Calculated properties

formula & symmetry & system & method & remark & result \\
\hline
low-density amorphous InGaZnO$_{4}$ (5.53 g/cm³) containing one interstitial O$_{2}$ molecule & - & site next to a void, relaxing at q = 0 to triplet O$_{2}$ with no O–metal bonds & hybrid DFT (HSE06) & a learned potential made the glass; not checked against measurements, and a related check on crystals missed; one site in one model & E$_{CBM}$ - E(0/−2) 0.10 eV; E$_{CBM}$ - E(0/−1) -0.12 eV; E$_{CBM}$ - E(−1/−2) 0.32 eV \\
rearranged bare monoclinic HfO$_{2}$(001) after adsorption of 11.4 HF/nm² & - & A = 1.05 nm² per surface cell & r2SCAN+rVV10 & a rebuilt layer, which a real surface needn't reach; from a provisional projection & mean H-O ICOHP for added H bonded to 1 O -9.23 eV; ⟨ICOBI⟩(H–O), added H, CN_O = 1 0.75 \\
bare Ru(0001) & - & reaction Ru(EtCp)2 → C14H17Ru* + H* (by C-H scission; Ru(EtCp)2 = bis(ethylcyclopentadienyl)ruthenium) at a full inhibitor layer of butylamine (bound by BuNH2 → C4H10N* + ½ H2; 2.5 per nm²), 1.57 nm² cell & r2SCAN+rVV10 & an unconfirmed saddle & atoms-in-molecules (AIM) charge of the reacting Ru atom at the transition state 0.08 e; atoms-in-molecules (AIM) charge of the reacting C atom at the transition state -0.25 e; atoms-in-molecules (AIM) charge of the reacting H atom at the transition state -0.02 e \\
amorphous SiO$_{2}$ with 4.1 OH groups/nm² & - & O atom (in Cl4HOSi2; bonded to H and Si; donating an H bond to O) of the adsorbed product of the step O-Si(SiCl3)Cl2* + H2O → O-Si(SiCl3)Cl(OH)* + HCl (earlier: Si2Cl6 binds at O-H and loses Cl as HCl; SiCl3 = trichlorosilyl), coverage 0.69 × 10¹⁴ cm⁻² & HSE06 ΔSCF on r2SCAN+rVV10 geometries & its lab check passed, but had no case like this; one small patch, and a learned potential made the glass; the surface is metastable, as it has a lower form; the product may have lower forms & BE(O 1s) relative to E$_{vac}$ of the surface prior to adsorption (single-line experimental calibration) 538.11 eV; O 1s relative binding energy (substrate line set to zero) -0.06 eV \\
Si$_{3}$N$_{4}$ & - & struck Si lattice atom, β-Si$_{3}$N$_{4}$ crystal structure, CN = 4 (N), 182-atom box at 0 K, knocked away from a bond partner at ca. 3° to their bond axis, 68° from a direct hit on a bonded neighbour, inclined 87° to c, N atom 4.8 Å downrange at a lateral offset of 1.4 Å, single run with E$_{PKA}$ = 39.1 eV & DFT (r2SCAN) & not checked against measurements & excess potential energy ΔE$_{pot}$ over the pristine lattice at the trajectory's highest-energy snapshot 31.49 eV \\
clean Cu(111) & - & reaction RuCp2 → C10H9Ru* + H* (by C-H scission; RuCp2 = bis(cyclopentadienyl)ruthenium) at a full inhibitor layer of ethanol (bound by EtOH → C2H5O* + ½ H2; 4.7 per nm²), less one molecule per cell,, 1.48 nm² supercell, gas pressure 10 Pa & transition-state theory on r2SCAN+rVV10 & not checked against measurements; an unconfirmed saddle; the inhibitors move aside, over an unknown barrier; with estimated vibrations & Arrhenius activation energy referenced to the adsorbed state at 250 °C 1.50 eV; log10(A / s⁻¹) for the reaction from the adsorbed state at 250 °C 12.7; log10 of the first-order rate constant for reaction of the adsorbed species, in s⁻¹, at 250 °C -1.8; lg(k$_{rev}$/s⁻¹), T = 250 °C 3.0; log10 of the reaction probability at 250 °C -12.2 \\
Si(100)-p(2×2) (bare surface, buckled dimers) & - & PH3 adsorbed, slab cell with a surface area of 1.18 nm² & r2SCAN+rVV10 & - & molecular adsorption energy (negative if bound) -1.29 eV \\
RuAl intermetallic & Pm-3m, cubic & suspended (111)-oriented film, 0.43 nm in thickness,, thickness 5 atomic layers, two Al-terminated surfaces, T = 300 K, I ∥ [10-1] & DFT (r2SCAN) & not checked against measurements; magnetic here, unlike the bulk, perhaps spuriously; functionals differ widely on its moments & ballistic conductance normalised to width 5.47 G₀/nm; ballistic conductance per unit cross-sectional area 0.984 ×10¹⁵ S/m²; per-area ballistic conductance ratio (G/A)/(G/A)_bulk 0.723; conductivity normalised by its bulk value at the same constant τ 0.462; majority-spin fraction of the ballistic conductance 54 % \\
antipolar orthorhombic (Pbca) ZrO2 with Ba on 3.12% of the cation sites and compensating vacancies on 1.56% of the O sites & - & clamped to the polar phase's (001) plane at +1% biaxial strain, in its own lowest orientation, one quasi-random Zr31BaO63 cell & DFT (LDA) & not checked against measurements & ΔE relative to the polar Pca2_1 film -18.4 meV per formula unit \\